{"compound": "amorphous SiO2 with 4.1 OH per nm²", "system": "reaction toluidine → C7H8N* + H* (by N-H scission, opening one of the surface's Si-O bonds; toluidine = p-toluidine), 1.45 nm² cell, gas at 10 Pa", "method": "transition-state theory on HSE06-D3(BJ)//r2SCAN+rVV10", "remark": "r2SCAN+rVV10 missed its lab check on sticking probabilities; one patch of a glass that a learned potential made; the slab has a lower form; with estimated vibrations", "log10 of the forward rate constant from the adsorbed state (s⁻¹) at 250 °C": -1.9}